First-principles data

* α-cristobalite SiO2(101) with 4.9 single silanols per nm², O atom (in a molecule with no bond to the surface; bonded to H and C; accepting an H bond from O, donating an H bond to O) of intact adsorbed acetylacetone (enol), coverage 0.61 per nm²: r2SCAN on r2SCAN+rVV10 geometries ground-state q_Bader(O) -1.23 e, final-state partial charge on O from Bader analysis, including the charge of the core hole -0.73 e, increase in the adsorbate's Bader electron population with the core hole (an overestimate of the charge transfer) 0.08